First-principles data

formula & space group & theory & density [g/cm³] & energy relative to competing phases [meV/atom] & atomisation energy per atom [eV/atom] & electronic DOS g(E_F) [per eV per atom] \\
\hline
europium palladium telluride EuPdTe & P63/mmc & DFT (PBE) & 8.33 & 2 & 3.83 & 0.16 \\